We ran optB88-vdW//rev-vdW-DF2 on Ru(C6H6)(chd) adsorbed on Ru(10-15) precovered with 5.9 O per nm² (1.69 nm² cell, chd: 1,3-cyclohexadiene) (remark: the same calculation in rev-vdW-DF2 missed its lab check on clean surfaces; the layer rearranges into a higher form than its reference, and a lower one may exist; an adsorbate's ring lies on the surface, and has nearly left its metal; the search may have missed a lower arrangement of the layer) and found that its adsorption energy E_ads (negative = bound) is -3.19 eV.